Computed values

Crystal; Method; dTS(Si-Br), breaking bond [Å]; Magnitude of the imaginary frequency at the transition state in the rigid-slab approximation [1/cm]; net atomic Bader charges summed over the adsorbate in the transition state [e]; ZPE correction to the forward barrier [eV]
surface decomposition of SiBrCH3* to SiCH3* + Br* on the Si termination of tetragonal-phase WSi2(112); rev-vdW-DF2; 2.43; 33; -0.13; -0.01